r²SCAN+rVV10 run on a-SiO2 terminated by OH at an areal density of 4.1 nm⁻², band of the O-H stretch of hydrogen-bonded OH bonded to Si (one mode per cell) at the reacting site before the step O-H* + O-HfCl3* → (O)2HfCl2* + HCl (earlier: HfCl4 binds at O-H and loses Cl as HCl), A_cell = 1.5 nm² (remark: such values missed their lab check in r2SCAN+rVV10; one small patch, and a learned potential made the glass) finished: harm. freq. = 3529 1/cm, harmonic wavenumber after deuteration (H → D) = 2575 1/cm
HSE06 at r²SCAN's lattice run on Si, (In_Si + O_i) complex, charge 0, Cs symmetry, local vibrational mode: the 2nd highest of 2, mostly of atoms other than the defect's O finished: harmonic vibrational frequency (64-site supercell, single k-point) = 627 1/cm